DFT results

Within r2SCAN+rVV10, Re_6 on single-layer WS$_2$ (lowest-energy isomer identified, without surface reaction) (remark: this method missed its lab check; rests on an intact structure that is metastable against reacting with the surface) is found to have an energy to split into adsorbed clusters of 4 and 2 atoms of 5.89 eV and an energy to split into adsorbed clusters of 3 and 3 atoms of 6.46 eV.